Calculated properties

AgCuCoSn (Pmmm) / DFT-PBEsol / density of states within about 0.2 eV of the Fermi level 0.642 states/eV per atom / mean Fermi velocity 3.682 10⁵ m/s